Q: What does r2SCAN give for AlB in R-3m?
A: The V/N is 12.9 Å3/atom.